Simulation summary

NaCl-type MgPo | r²SCAN+rVV10 | density: 6.81 g/cc | formation energy ΔE_cp relative to the most competing phases: 34 meV atom⁻¹ | cohesive energy per atom: 2.83 eV/atom; vs observed: MgPo (NiAs type, P63/mmc): density 6.7 g/cm³ (calculated from lattice parameters)
Mg14Cd4Ni3O21 (C2/m) | r²SCAN+U | density: 5.13 g/cc | formation energy ΔE_cp relative to the most competing phases: 62 meV atom⁻¹
Fe7As17 (C2/m) | r²SCAN | density: 7.08 g/cc | formation energy ΔE_cp relative to the most competing phases: 58 meV atom⁻¹ | cohesive energy per atom: 3.45 eV/atom | D(E_F): 0.34 per eV per atom
RbN (P2_1/m) | r²SCAN | density: 2.15 g/cc | formation energy ΔE_cp relative to the most competing phases: 8 meV atom⁻¹ | cohesive energy per atom: 2.90 eV/atom | D(E_F): 0.62 per eV per atom
BiGa3O6 (P21/c), no spin | r²SCAN+rVV10 | density: 7.64 g/cc | cohesive energy per atom: 4.77 eV/atom
Ru4TiZrCr2Sr2Ba4K2O24 (C2/m) | r²SCAN | density: 6.08 g/cc | formation energy ΔE_cp relative to the most competing phases: 49 meV atom⁻¹ | cohesive energy per atom: 5.53 eV/atom
CuAl3O6 (Cm) | r²SCAN | density: 4.15 g/cc | formation energy ΔE_cp relative to the most competing phases: 71 meV atom⁻¹ | cohesive energy per atom: 5.74 eV/atom
SnRuSi2As5 (Pca2_1) | r²SCAN+rVV10 | density: 5.86 g/cc | formation energy ΔE_cp relative to the most competing phases: 123 meV atom⁻¹ | cohesive energy per atom: 4.01 eV/atom | D(E_F): 0.22 per eV per atom